| compound | symmetry | system | method | calculated band gap [eV] |
|---|---|---|---|---|
| La2AsSe | Pmmn | - | HSE06 | 0.0 |
| NbW5Mo | Fmm2 | - | SG4 | 0.0 |
| triclinic C11H6ClO3P | P-1 | P = 3 GPa | HSE06+D3(BJ) | 3.1 |
| InAlO3 | R3c | - | HSEsol | 4.0 |
| Ga5NAs3Bi | R3m | - | HSE06 | 0.0 |
| MgZrCo2 | Fm-3m | - | optB88-vdW | 0.0 |
| tetragonal BaLa4Y4 intermetallic | I4/mmm | at the lattice parameters of BaEu4Y4 | r2SCAN | 0.0 |
| SnZnSe2 | P3m1 | - | mBEEF | 0.9 |
| monoclinic potassium chloride (KCl2) | C2/m | - | vdW-DF3-opt2 | 2.7 |
| triclinic hafnium vanadium carbide (Hf2V7C6) | P1 | - | PBEsol | 0.0 |
| tetragonal Cu3Sc3SiSe8 | P-4 | at the lattice parameters of Cu3Ga3SiSe8 | r2SCAN | 1.4 |
| tetragonal Hf5Ru3 intermetallic | P4/mmm | - | r2SCAN-L | 0.0 |
| Cs2MgZnP2 | P-4m2 | - | N12-SX | 1.5 |
| tetragonal ordered K0.25Rb0.75LiTe | I4mm | (001) biaxial strain, ε = -1.5% | HISS | 3.4 |
| tetragonal scandium hafnium antimonide (ScHfSb) | P4/nmm | - | PBEsol | 0.0 |
| triclinic C7H8O2Te | P-1 | P = 1 GPa | r2SCAN+D3(BJ) | 2.0 |